Relaxed structures from a DFT study of randomly placed Ta atoms on Sc sites in Al3Sc (Pm-3m); 2.9 per 100 lattice sites, or 12% of the Sc sites

They can include metastable forms, forms that only their symmetry keeps from distorting, and reference structures, such as a clean host or a free molecule. Many lattices were held, and may come from another functional. Learned potentials proposed many of the starting structures, and made any amorphous part.

A periodic cell (156 Al, 46 Sc and 6 Ta atoms), relaxed in PBEsol with the lattice free:
208
Lattice="-0.0006 8.1241 -12.1832 -0.0023 12.1857 8.1218 16.2089 -0.0026 -0.0008" pbc="T T T"
Sc 12.17 8.127 -12.175
Al 2.019 8.115 -10.151
Al 6.07 8.123 -10.151
Al 4.044 10.154 -10.157
Al 8.106 10.158 -10.15
Al 10.134 8.133 -10.149
Al 14.191 8.122 -10.15
Al 12.161 10.173 -10.135
Al 16.204 10.155 -10.148
Al 2.023 6.085 -8.087
Al 6.066 6.09 -8.098
Al 10.132 6.09 -8.122
Al 14.193 6.088 -8.123
Sc 0.009 8.108 -8.103
Sc 4.037 8.105 -8.111
Sc 8.098 8.126 -8.11
Sc 12.169 8.116 -8.124
Al 2.024 10.149 -8.112
Al 6.07 10.152 -8.113
Al 10.147 10.17 -8.121
Al 14.174 10.167 -8.122
Sc 0.005 12.188 -8.113
Sc 4.042 12.184 -8.114
Sc 8.099 12.18 -8.119
Ta 12.165 12.197 -8.116
Al 2.021 14.218 -8.116
Al 10.15 14.202 -8.123
Al 14.169 14.204 -8.116
Al 6.06 4.07 -6.078
Al 0.023 6.071 -6.058
Al 8.083 6.094 -6.088
Al 12.164 6.09 -6.094
Al 2.042 8.098 -6.057
Al 6.06 8.117 -6.072
Al 10.135 8.132 -6.089
Al 14.186 8.124 -6.091
Al 4.049 10.142 -6.077
Al -0.001 10.155 -6.089
Al 8.106 10.155 -6.088
Al 12.159 10.173 -6.106
Al 2.021 12.185 -6.087
Al 6.073 12.176 -6.088
Al 10.147 12.185 -6.104
Al 14.172 12.189 -6.104
Al 4.042 14.219 -6.088
Al 8.114 14.211 -6.09
Al 12.161 14.205 -6.105
Al 16.197 14.224 -6.076
Al 2 16.249 -6.074
Al 6.078 16.25 -6.093
Al 10.135 16.241 -6.094
Al 14.192 16.241 -6.078
Al 2.023 4.073 -6.028
Al 4.039 6.09 -6.031
Ta 4.088 4.031 -4.061
Ta 16.151 4.037 -4.072
Sc 8.097 4.061 -4.068
Sc 12.163 4.051 -4.072
Al 2.053 6.059 -4.065
Al 6.037 6.099 -4.065
Al 10.133 6.093 -4.064
Al 14.194 6.078 -4.065
Sc 8.111 8.129 -4.061
Sc 12.166 8.13 -4.062
Sc 16.197 8.131 -4.062
Ta 4.061 8.16 -4.06
Al 2.034 10.142 -4.06
Al 6.068 10.145 -4.06
Al 10.138 10.16 -4.058
Al 14.179 10.158 -4.06
Sc 4.043 12.191 -4.06
Sc 8.11 12.178 -4.059
Sc 12.163 12.194 -4.059
Sc 16.201 12.174 -4.06
Al 2.003 14.229 -4.058
Al 6.078 14.216 -4.058
Al 10.131 14.213 -4.059
Al 14.192 14.222 -4.061
Sc 4.047 16.249 -4.057
Sc 8.111 16.24 -4.06
Sc 12.157 16.233 -4.059
Ta 16.191 16.227 -4.059
Al 2 18.263 -4.057
Al 6.073 18.281 -4.059
Al 10.133 18.277 -4.06
Al 14.198 18.26 -4.059
Al 0.005 2.047 -2.053
Al 2.023 4.071 -2.102
Al 0.02 6.068 -2.071
Al 4.04 6.091 -2.096
Al 2.042 8.1 -2.068
Al 6.061 8.119 -2.052
Al 4.043 2.045 -2.047
Al 8.098 2.03 -2.033
Al 12.163 2.026 -2.029
Al 6.062 4.067 -2.048
Al 10.13 4.06 -2.036
Al 14.193 4.058 -2.047
Al 8.086 6.093 -2.035
Al 12.165 6.09 -2.035
Al 10.137 8.134 -2.032
Al 14.181 8.124 -2.033
Al 4.049 10.144 -2.045
Al -0.002 10.157 -2.031
Al 8.107 10.155 -2.032
Al 12.158 10.172 -2.015
Al 2.022 12.188 -2.028
Al 6.071 12.179 -2.029
Al 10.148 12.186 -2.015
Al 14.173 12.192 -2.015
Al 4.04 14.223 -2.028
Al 8.108 14.213 -2.026
Al 12.162 14.205 -2.016
Al 16.203 14.226 -2.043
Al 2.004 16.249 -2.039
Al 6.072 16.249 -2.024
Al 10.131 16.24 -2.028
Al 14.197 16.242 -2.044
Al -0.002 18.261 -2.04
Al 4.035 18.276 -2.027
Al 8.1 18.28 -2.022
Al 12.168 18.275 -2.031
Al 2.025 6.085 -0.052
Sc 0 0.018 -0.005
Sc 8.106 0.007 0.004
Al 2.023 2.04 -0.024
Al 6.071 2.035 -0.008
Al 10.134 2.036 0.011
Al 14.186 2.034 0.006
Sc 0.005 4.067 -0.009
Sc 4.041 4.07 -0.021
Sc 8.097 4.065 -0.005
Sc 12.165 4.059 -0.008
Al 6.071 6.091 -0.025
Al 10.131 6.088 0.008
Al 14.187 6.086 -0.005
Sc 0.004 8.109 -0.026
Sc 4.042 8.111 -0.02
Sc 8.105 8.121 -0.009
Sc 12.164 8.111 0.001
Al 2.023 10.154 -0.011
Al 6.071 10.152 -0.009
Al 10.149 10.168 -0.002
Al 14.172 10.17 -0.002
Sc 0.009 12.199 0
Sc 4.038 12.195 0.003
Sc 8.095 12.183 -0.001
Ta 12.171 12.2 -0.002
Al 2.024 14.225 0.017
Al 6.066 14.22 0.008
Al 10.148 14.203 -0.001
Al 14.176 14.206 -0.003
Sc 0.004 16.246 0.017
Sc 8.094 16.246 0.014
Sc 12.17 16.247 -0.003
Sc 4.033 16.256 0.01
Al 2.025 4.059 2.026
Al 6.07 4.063 2.028
Al 10.148 4.061 2.048
Al 14.171 4.059 2.05
Al 4.049 6.092 2.023
Al 8.11 6.09 2.027
Al 12.158 6.076 2.046
Al 16.201 6.088 2.022
Al 2.019 8.122 2.021
Al 6.075 8.12 2.024
Al 10.136 8.12 2.028
Al 14.184 8.123 2.022
Al 4.044 10.151 2.031
Al 8.11 10.152 2.027
Al 12.162 10.171 2.012
Al 16.201 10.15 2.024
Al 2.022 12.202 2.034
Al 6.069 12.187 2.031
Al 10.148 12.181 2.013
Al 14.174 12.184 2.012
Al 0.001 14.227 2.044
Al 4.039 14.235 2.048
Al 8.101 14.213 2.028
Al 12.16 14.199 2.01
Al 10.13 16.236 2.029
Al 14.189 16.237 2.034
Al 10.136 10.155 4.049
Al 10.13 14.212 4.05
Al 14.188 14.213 4.049
Al 6.073 6.091 4.056
Sc 4.04 8.123 4.066
Sc 8.116 8.121 4.054
Sc 12.165 8.131 4.058
Sc 16.195 8.118 4.052
Al 2.015 10.153 4.067
Al 6.074 10.152 4.059
Al 14.185 10.152 4.058
Sc -0.004 12.182 4.059
Sc 4.037 12.188 4.066
Sc 8.103 12.189 4.051
Sc 12.17 12.184 4.062
Al 6.067 14.221 4.062
Al 2.014 14.259 4.059
Al 16.201 10.134 6.105
Al 4.039 10.154 6.093
Al 8.107 10.155 6.087
Al 12.166 10.153 6.095
Al 2.016 12.199 6.087
Al 6.072 12.193 6.09
Al 10.134 12.185 6.092
Al 14.185 12.18 6.094
Sc 4.034 12.189 8.11

A periodic cell (156 Al, 46 Sc and 6 Ta atoms), relaxed in PBEsol with the lattice free:
208
Lattice="-12.1764 -8.122 -4.0563 -8.1175 4.0568 12.1769 -4.0525 12.1748 -8.1151" pbc="T T T"
Al -14.225 4.064 -10.123
Al -12.196 6.084 -10.136
Al -14.215 2.036 -8.111
Ta -16.232 4.017 -8.114
Sc -12.176 4.06 -8.113
Al -14.254 6.081 -8.114
Al -10.14 6.084 -8.111
Sc -12.172 8.108 -8.114
Sc -8.101 8.117 -8.106
Al -6.076 10.15 -8.108
Al -12.187 -2.039 -6.088
Al -14.208 -0.011 -6.08
Al -10.15 -0.008 -6.084
Al -16.244 2.041 -6.091
Al -12.181 2.021 -6.086
Al -8.109 2.026 -6.082
Al -18.255 4.054 -6.087
Al -14.226 4.06 -6.103
Al -10.145 4.053 -6.084
Al -20.271 6.062 -6.078
Al -16.24 6.068 -6.128
Al -12.194 6.085 -6.09
Al -8.1 6.088 -6.078
Al -14.225 8.102 -6.105
Al -10.136 8.118 -6.079
Al -6.078 8.118 -6.079
Al -8.102 10.151 -6.078
Al -4.054 10.159 -6.076
Al -6.063 12.18 -6.066
Sc -12.188 -4.064 -4.053
Sc -16.24 -0.008 -4.059
Sc -8.114 -0.001 -4.051
Al -18.271 2.04 -4.057
Al -14.211 2.02 -4.051
Al -10.152 2.023 -4.058
Al -6.066 2.042 -4.053
Ta -4.048 4.05 -4.063
Sc -12.19 4.055 -4.064
Sc -8.113 4.056 -4.054
Al -18.273 6.062 -4.076
Al -14.212 6.08 -4.077
Al -10.143 6.087 -4.052
Al -6.063 6.072 -4.055
Al -2.043 6.066 -4.053
Sc -16.244 8.1 -4.068
Sc -12.178 8.113 -4.063
Sc -8.116 12.186 -4.056
Al -14.212 -2.037 -4.04
Al -10.155 -2.038 -4.047
Sc -12.193 -0.015 -4.046
Sc -16.23 4.051 -4.05
Sc -8.095 8.124 -4.045
Sc -4.059 8.129 -4.049
Al -10.137 10.145 -4.045
Al -6.074 10.167 -4.043
Al -12.175 -6.094 -1.98
Al -14.19 -4.063 -1.996
Al -10.173 -4.071 -2.002
Al -6.088 -4.06 -2.025
Al -16.237 -2.019 -1.991
Al -12.188 -2.05 -2.006
Al -8.124 -2.034 -2.023
Al -18.246 -0.012 -2.005
Al -14.227 -0.013 -2.006
Al -10.146 -0.014 -2.024
Al -6.083 0.011 -2.024
Al -16.239 2.012 -2.015
Al -12.188 2.024 -2.024
Al -8.102 2.029 -2.025
Al -4.054 2.048 -2.038
Al -14.207 4.046 -2.027
Al -18.277 4.052 -2.044
Al -10.145 4.058 -2.026
Al -6.06 4.054 -2.038
Al -2.044 4.058 -2.042
Al -20.293 6.07 -2.046
Al -16.246 6.082 -2.033
Al -12.169 6.083 -2.026
Al -8.102 6.088 -2.025
Al -4.051 6.068 -2.037
Al -18.268 8.103 -2.036
Al -14.204 8.113 -2.031
Al -10.131 8.123 -2.023
Al -6.083 8.128 -2.021
Al -16.235 10.14 -2.036
Al -12.16 10.141 -2.028
Al -8.1 10.166 -2.01
Al -10.124 12.175 -2.014
Al -14.16 -6.107 0.012
Sc -16.225 -4.086 0.012
Ta -12.189 -4.043 0.009
Al -10.161 -2.051 0.001
Al -14.21 -2.032 0.001
Al -6.084 -2.025 0.004
Ta -16.241 0.009 -0.003
Sc -12.166 -0.001 0.006
Sc -8.118 0.003 0.005
Sc -4.047 0.018 0.012
Al -18.252 2.011 -0.004
Al -14.224 2.011 -0.001
Al -10.139 2.032 0.014
Al -6.079 2.035 0.003
Al -2.026 2.036 0.012
Sc -20.291 4.045 0.01
Sc -12.172 4.048 0.008
Sc -16.243 4.058 -0.009
Sc -8.098 4.063 0.002
Sc -4.051 4.062 0.04
Al -22.319 6.081 -0.004
Al -18.272 6.084 -0.006
Al -14.202 6.081 0.002
Al -10.132 6.084 0.011
Al -6.075 6.084 0.023
Sc -20.303 8.111 0.009
Sc -16.237 8.108 -0.005
Sc -12.158 8.116 0.005
Sc -8.095 8.106 0.014
Al -18.265 10.14 0.001
Al -14.198 10.143 0
Al -10.117 10.16 0
Sc -12.17 12.179 -0.006
Ta -8.104 12.182 -0.006
Al -10.122 14.193 -0.005
Al -14.191 -4.072 2.008
Al -16.237 -2.019 1.996
Al -12.186 -2.05 2.012
Al -8.124 -2.033 2.03
Al -18.248 -0.016 2.003
Al -14.221 -0.011 2.005
Al -10.143 0 2.032
Al -6.087 0.005 2.032
Al -20.293 2.022 2.034
Al -16.235 2.01 2.012
Al -12.172 2.027 2.032
Al -4.043 2.029 2.04
Al -18.264 4.048 2.035
Al -14.205 4.045 2.03
Al -22.322 4.053 2.035
Al -20.3 6.081 2.036
Al -16.234 6.084 2.032
Al -12.161 6.082 2.03
Al -18.264 8.112 2.033
Al -14.197 8.115 2.031
Al -10.135 8.116 2.029
Al -16.226 10.142 2.034
Al -12.158 10.147 2.029
Al -8.108 10.16 2.018
Al -14.192 12.174 2.033
Al -10.124 12.178 2.011
Al -12.155 14.205 2.025
Al -8.115 2.044 2.05
Al -10.125 4.055 2.052
Al -6.096 4.072 2.065
Al -8.1 6.069 2.059
Sc -16.23 -4.06 4.024
Al -18.258 -2.038 4.035
Al -14.209 -2.038 4.038
Al -10.153 -2.035 4.047
Sc -20.28 -0.015 4.046
Sc -16.236 -0.014 4.047
Sc -12.177 -0.007 4.042
Al -14.205 2.021 4.05
Sc -8.112 -0.009 4.064
Al -18.263 2.02 4.054
Al -10.129 2.042 4.062
Al -6.099 2.04 4.067
Sc -20.303 4.046 4.06
Sc -16.229 4.049 4.06
Sc -12.179 4.057 4.064
Ta -8.113 4.056 4.078
Al -18.26 6.081 4.066
Al -14.201 6.085 4.068
Al -10.127 6.072 4.065
Al -6.086 6.087 4.06
Sc -16.223 8.114 4.071
Sc -12.157 8.111 4.055
Sc -8.125 8.128 4.059
Al -14.192 10.144 4.072
Al -10.145 10.149 4.057
Sc -12.163 12.176 4.066
Al -18.261 -4.075 6.081
Al -20.302 -2.033 6.087
Al -16.235 -2.038 6.084
Al -18.268 -0.005 6.09
Al -14.206 -0.009 6.085
Al -10.148 0.003 6.081
Al -16.237 2.02 6.093
Al -12.167 2.024 6.083
Al -8.116 2.04 6.077
Al -14.204 4.06 6.092
Al -10.131 4.059 6.077
Al -6.097 4.065 6.066
Al -12.167 6.097 6.102
Al -8.108 6.074 6.067
Al -14.181 8.112 6.107
Al -10.154 8.11 6.1
Al -12.172 10.127 6.107
Al -18.276 -2.033 8.144
Sc -16.248 -0.012 8.131
Sc -12.172 -0.001 8.114
Al -14.205 2.025 8.123
Al -10.143 2.03 8.108
Sc -12.166 4.055 8.114
Sc -8.111 4.063 8.111
Al -10.155 6.101 8.113
Al -10.142 4.07 10.146
Al -12.174 2.033 10.151
Sc -8.117 4.063 12.169

A periodic cell (156 Al, 46 Sc and 6 Ta atoms), relaxed in PBEsol with the lattice free:
208
Lattice="-4.0627 12.1754 -0.0014 0.0029 0.0028 -16.2241 -16.2475 -4.0574 0.0036" pbc="T T T"
Ta -8.147 -0.018 -16.211
Ta -4.016 -0.034 -16.219
Al -6.079 0.013 -14.262
Al -4.073 2.031 -14.263
Al -16.273 -2.026 -14.202
Al -12.172 -2.023 -14.196
Al -8.109 -2.013 -14.22
Al -14.216 0.004 -14.197
Al -10.136 0.001 -14.211
Al -2.046 0.011 -14.213
Al -16.257 2.031 -14.199
Al -12.174 2.028 -14.198
Al -8.091 2.009 -14.238
Al -6.071 4.033 -14.242
Al -18.283 4.057 -14.199
Al -14.213 4.065 -14.198
Al -10.146 4.05 -14.206
Al -2.057 4.055 -14.223
Al -16.243 6.095 -14.197
Al -12.182 6.093 -14.206
Al -8.113 6.087 -14.207
Al -4.066 6.076 -14.217
Al -18.277 8.121 -14.196
Al -14.205 8.127 -14.206
Al -10.15 8.142 -14.209
Al -6.092 8.118 -14.203
Al -8.125 10.166 -14.215
Al -4.067 10.151 -14.2
Al -14.22 -2.02 -12.155
Al -10.146 -2.021 -12.177
Sc -16.263 -0.001 -12.184
Sc -12.182 0.001 -12.168
Sc -8.104 0.008 -12.187
Sc -4.062 0.015 -12.178
Sc -0.013 0.018 -12.174
Al -14.219 2.026 -12.156
Al -10.147 2.027 -12.179
Al -6.083 2.03 -12.215
Al -2.04 2.035 -12.181
Sc -8.105 4.043 -12.197
Sc -4.064 4.048 -12.176
Sc -16.251 4.051 -12.163
Sc -12.181 4.051 -12.168
Al -18.281 6.095 -12.168
Al -14.211 6.092 -12.17
Al -10.148 6.088 -12.17
Al -6.091 6.083 -12.182
Al -2.036 6.086 -12.169
Sc -16.245 8.13 -12.168
Sc -12.173 8.132 -12.183
Sc -8.122 8.127 -12.187
Sc -4.063 8.111 -12.175
Al -10.147 10.156 -12.193
Al -6.092 10.155 -12.174
Al -16.251 -2.008 -10.122
Al -12.192 -2.021 -10.133
Al -14.235 0.002 -10.118
Al -10.148 0.001 -10.141
Al -6.084 0.005 -10.14
Al -2.035 0.013 -10.136
Al -16.25 2.011 -10.121
Al -12.192 2.027 -10.135
Al -8.119 2.031 -10.144
Al -4.055 2.03 -10.138
Al -18.281 4.053 -10.135
Al -14.214 4.052 -10.135
Al -10.148 4.063 -10.138
Al -6.097 4.06 -10.142
Al -2.022 4.06 -10.125
Al -16.245 6.095 -10.138
Al -12.179 6.09 -10.135
Al -8.126 6.086 -10.145
Al -4.057 6.088 -10.137
Al -18.282 8.133 -10.136
Al -14.208 8.121 -10.136
Al -10.152 8.116 -10.143
Al -6.094 8.12 -10.143
Al -12.18 10.148 -10.141
Al -4.065 10.148 -10.141
Al -8.12 10.156 -10.14
Al -14.233 -2.006 -8.107
Al -10.146 -2.029 -8.097
Ta -16.25 0.005 -8.109
Sc -12.169 0.002 -8.1
Sc -8.113 -0.004 -8.101
Sc -4.062 0.002 -8.093
Al -18.267 2.015 -8.107
Al -14.233 2.011 -8.108
Al -10.147 2.032 -8.099
Al -6.095 2.029 -8.1
Al -2.019 2.048 -8.111
Sc -16.248 4.066 -8.108
Sc -12.18 4.052 -8.099
Sc -8.12 4.062 -8.096
Sc -4.077 4.061 -8.102
Al -18.282 6.091 -8.106
Al -14.208 6.095 -8.107
Al -10.149 6.089 -8.098
Al -6.1 6.092 -8.1
Sc -16.249 8.132 -8.103
Sc -12.168 8.127 -8.09
Sc -8.128 8.124 -8.105
Sc -4.065 8.111 -8.103
Al -10.149 10.149 -8.087
Al -6.1 10.147 -8.1
Sc -4.07 12.17 -8.106
Al -16.252 -2.01 -6.092
Al -12.19 -2.022 -6.079
Al -8.104 -2.01 -6.051
Al -14.238 0.001 -6.097
Al -10.137 0.004 -6.062
Al -6.1 -0.008 -6.051
Al -2.036 0.001 -6.078
Al -16.252 2.01 -6.097
Al -12.187 2.028 -6.077
Al -8.119 2.019 -6.063
Al -4.062 2.032 -6.077
Al -18.282 4.05 -6.079
Al -14.215 4.05 -6.078
Al -10.145 4.061 -6.071
Al -6.099 4.06 -6.07
Al -2.023 4.06 -6.095
Al -16.247 6.095 -6.078
Al -12.17 6.088 -6.074
Al -8.123 6.103 -6.055
Al -4.067 6.083 -6.077
Al -18.285 8.131 -6.077
Al -14.21 8.128 -6.075
Al -6.112 8.117 -6.058
Al -4.076 10.144 -6.076
Al -10.133 8.13 -6.047
Al -8.133 10.133 -6.05
Al -14.225 -2.025 -4.06
Sc -12.193 0.001 -4.055
Ta -8.12 0.017 -4.074
Al -14.222 2.027 -4.062
Sc -16.255 4.047 -4.055
Sc -12.168 4.05 -4.052
Al -18.284 6.093 -4.051
Al -14.215 6.089 -4.05
Al -10.13 6.102 -4.05
Al -2.04 6.078 -4.055
Sc -16.24 8.138 -4.053
Al -10.131 -1.999 -4.047
Sc -16.262 -0.003 -4.037
Sc -4.055 0.02 -4.05
Sc -0.026 0.005 -4.048
Al -10.136 2.01 -4.042
Al -6.102 2.003 -4.01
Al -2.039 2.034 -4.041
Sc -8.105 4.038 -4.027
Sc -4.083 4.041 -4.045
Al -6.107 6.096 -4.044
Sc -12.177 8.128 -4.042
Ta -8.122 8.112 -4.033
Sc -4.063 8.109 -4.049
Al -6.118 10.13 -4.044
Al -10.148 10.169 -4.03
Al -16.276 -2.031 -2.019
Al -12.164 -2.02 -2.03
Al -8.097 -1.971 -2.045
Al -14.22 0.001 -2.023
Al -10.112 0.002 -2.034
Al -6.103 0 -1.99
Al -2.056 -0.003 -2.012
Al -16.261 2.027 -2.021
Al -12.164 2.024 -2.031
Al -8.095 1.971 -2.007
Al -4.086 2.013 -1.969
Al -10.146 4.041 -2.027
Al -6.081 4.024 -2.001
Al -2.058 4.05 -2.011
Al -18.284 4.055 -2.022
Al -14.215 4.06 -2.028
Al -16.247 6.093 -2.026
Al -12.175 6.09 -2.029
Al -8.117 6.099 -2.038
Al -4.076 6.073 -2.023
Al -18.282 8.119 -2.028
Al -14.207 8.141 -2.028
Al -6.114 8.123 -2.041
Al -10.133 8.159 -2.049
Al -4.08 10.147 -2.03
Al -8.145 10.159 -2.033
Al -14.219 -2.029 0.002
Al -10.134 -2.015 -0.012
Sc -16.255 -0.003 0.002
Sc -12.178 0 -0.005
Sc -0.015 -0.001 -0.006
Al -14.216 2.029 0.002
Al -10.13 2.008 -0.009
Al -6.064 1.98 -0.013
Al -2.081 2.03 -0.003
Sc -16.256 4.053 0
Sc -12.164 4.051 -0.01
Sc -8.123 4.061 -0.017
Ta -4.074 4.096 -0.02
Al -18.28 6.091 0.002
Al -14.208 6.094 -0.001
Al -10.152 6.091 -0.013
Al -6.087 6.071 -0.01
Al -2.052 6.078 -0.003
Sc -16.236 8.133 -0.007
Sc -12.163 8.134 -0.023
Sc -8.127 8.124 -0.009
Sc -4.082 8.123 -0.011
Al -10.147 10.199 -0.027
Al -6.107 10.153 -0.013
